Computed values

r²SCAN run on GaMgF5 (101) in C2221 finished: E_surf = 0.80 J/m²
r2SCAN, for the best-conducting or the mean polarisation run on W2Ta5 in I4/mmm (remark: above a zero of ε1 at 1.83 eV that is too damped to count) finished: energy of the lowest-lying plasmon mode for the most conducting or the mean polarization = 23.22 eV